Computed values

| Compound | Symmetry | Case | Theory | Remark | Result |
|---|---|---|---|---|---|
| Y2Pd3AuSi4 | P-4m2 | - | r2SCAN meta-GGA | - | principal component of the electric field gradient at the gold site -7.38 ×10²¹ V/m²; electric field gradient asymmetry η at the gold nucleus 0.00; Au quadrupolar coupling magnitude 97.6 MHz; highest-frequency Au NQR line 48.8 MHz |
| ScTi2N2 | Immm | neutral scandium vacancy (V_Sc), Sc-rich | r2SCAN meta-GGA | - | formation energy before relaxation 4.86 eV |
| K2Ge(IO3)6 | R-3 | germanium-site aluminum (Al_Ge), in equilibrium with the phases into which the crystal would decompose | r²SCAN with HSE06 band edges | - | defect formation enthalpy with the Fermi energy at midgap -0.72 eV |
| CaScAs | P4/nmm | - | r2SCAN meta-GGA | With all its spins parallel, the crystal lies 9.7 meV per spin above this order in r2SCAN, which is far more than in the model. So its spins don't follow the model, and none of these values can be relied on | TCW 113 K |
| GaPSe2S2 | P1 | - | r²SCAN+rVV10 | - | root-mean-square displacement of gallium atoms along a at 298 K 0.104 Å; u_rms(Ga) along b at 298 K 0.105 Å; r.m.s. amplitude of thermal vibration of Ga along the c-axis at T = 298 K 0.103 Å; root-mean-square displacement of phosphorus atoms along a at 298 K 0.096 Å; u_rms(P) along b at 298 K 0.096 Å; r.m.s. amplitude of thermal vibration of P along the c-axis at T = 298 K 0.091 Å |
| vacancy-ordered double perovskite Rb2PdBr6 | - | valence-band holes | HSE06 + spin-orbit coupling | - | thermoelectric power at 300 K and a carrier density of 1e+18 cm⁻³ 626 μV/K; thermoelectric power at 300 K and a carrier density of 1e+19 cm⁻³ 429 μV/K; thermoelectric power at 300 K and a carrier density of 1e+20 cm⁻³ 244 μV/K; thermoelectric power at 300 K and a carrier density of 1e+21 cm⁻³ 105 μV/K |
| β-PbF2(110) with a SiC(110) (F-43m) overlayer | - | - | r²SCAN+rVV10 with HSE06 band edges | this method missed its lab check | CBM of SiC relative to PbF2 0.36 eV |
| Ti5WMn6 | Cmmm | - | r²SCAN + spin-orbit coupling | - | W orbital magnetic moment (spin quantization axis along c) -0.015 Bohr magnetons; orbital magnetic moment of tungsten with spins along the b axis -0.019 Bohr magnetons |
| BaRuO3 | P3m1 | - | r²SCAN shifted to the HSE06 gap | - | n(589 nm) 1.68 |
| Fr2AgAuCl6 | I4/mmm | - | r²SCAN+rVV10 shifted to the HSE06 gap | - | direct optical absorption coefficient α at λ = 589 nm 44 per μm |
| CaAuCd | Pnma | - | r2SCAN meta-GGA | - | Au quadrupolar coupling magnitude 258 MHz; highest-frequency Au NQR line 147 MHz |
| FeGa3 | P42/mnm | on the r2SCAN structure | G0W0@HSE06 | - | calculated minimum direct band gap 1.07 eV |
| P4/nmm BiOI(001) on Fd-3m ZnRh2O4(100) | - | - | r²SCAN+rVV10 with HSE06 band edges | this method missed its lab check | VBM of BiOI relative to ZnRh2O4 -1.37 eV; CBM of BiOI relative to ZnRh2O4 -2.40 eV |
| ZrAsO4 | Cm | - | r2SCAN meta-GGA | - | root-mean-square displacement of zirconium atoms along a at 298 K 0.070 Å; u_rms(Zr) along b at 298 K 0.065 Å; r.m.s. amplitude of thermal vibration of Zr along the c-axis at T = 298 K 0.078 Å; root-mean-square displacement of arsenic atoms along a at 298 K 0.076 Å; u_rms(As) along b at 298 K 0.074 Å; r.m.s. amplitude of thermal vibration of As along the c-axis at T = 298 K 0.070 Å |
| CrFe2Rh3 | Cmmm | - | r²SCAN + spin-orbit coupling | - | MAE density 0.30 MJ/m³; MCA energy 0.050 meV per magnetic atom; μ₀H_K 0.57 T; magnetic hardness parameter κ 0.47; upper bound on (BH)_max 330 kJ/m³ |
| amorphous AlN | - | Ir on Al's site, mean over sites | HSE06 hybrid DFT | this method failed its lab check in oxides; a learned potential made the glass | (-/2-) charge transition level above the VBM 2.32 eV; (-/2-) charge transition level below the CBM 1.19 eV; (0/2-) charge transition level above the VBM 2.21 eV; (0/2-) charge transition level below the CBM 1.31 eV |
| Hg2Ge2AsP3 | C2 | - | r2SCAN meta-GGA | - | one-dimensional rms displacement of Hg atoms at 0 K 0.043 Å; one-dimensional rms displacement of Ge atoms at 0 K 0.041 Å; one-dimensional rms displacement of As atoms at 0 K 0.041 Å; one-dimensional rms displacement of P atoms at 0 K 0.049 Å |
| Sn2Ge4Te7 | R-3m | - | r²SCAN+rVV10 | - | shear modulus 14.6 GPa; Young's modulus E 38.5 GPa; ν 0.32; A^U 1.3 |
| ThPSe | P4/nmm | electrons in the conduction band | r²SCAN + spin-orbit coupling | The undoped crystal's own electrons and holes change the coefficient by 10 μV/K or more up to 10²¹ per cm³ at 300 K, up to 10²¹ at 600 K and up to 10²¹ at 900 K, and the second set's often at heavier doping and lower temperature too. Those values, of which some even have their sign reversed, hang on the overlap, and on giving electrons and holes the same relaxation time. r2SCAN can close a real gap | thermoelectric power at 300 K and a carrier density of 1e+18 cm⁻³ 0 μV/K; thermoelectric power at 300 K and a carrier density of 1e+19 cm⁻³ 0 μV/K; thermoelectric power at 300 K and a carrier density of 1e+20 cm⁻³ 0 μV/K; thermoelectric power at 300 K and a carrier density of 1e+21 cm⁻³ 0 μV/K |
| IrSbTe | Pca21 | - | r2SCAN meta-GGA | - | principal component of the electric field gradient at the iridium site -8.49 ×10²¹ V/m²; electric field gradient asymmetry η at the iridium nucleus 0.11; Ir quadrupolar coupling magnitude 168 MHz; highest-frequency Ir NQR line 84.0 MHz |
| Mg2Ir3Zn | P63/mmc | - | r2SCAN meta-GGA | - | Ir quadrupolar coupling magnitude 556 MHz; highest-frequency Ir NQR line 279 MHz |
| MnRh8Pt2 | C2/m | - | r2SCAN meta-GGA | - | principal component of the electric field gradient at the platinum site -1.23 ×10²¹ V/m²; electric field gradient asymmetry η at the platinum nucleus 0.55 |
| TaPd4Au4 | I4/mmm | 197Au Mössbauer effect | r2SCAN meta-GGA | - | Mössbauer quadrupole splitting of gold 0.77 mm/s; principal component of the electric field gradient at the gold site 7.08 ×10²¹ V/m²; electric field gradient asymmetry η at the gold nucleus 0.36 |
| LaAg3Au | P21/m | 197Au Mössbauer effect | r2SCAN meta-GGA | - | Mössbauer quadrupole splitting of gold -1.88 mm/s; principal component of the electric field gradient at the gold site -17.7 ×10²¹ V/m²; electric field gradient asymmetry η at the gold nucleus 0.02 |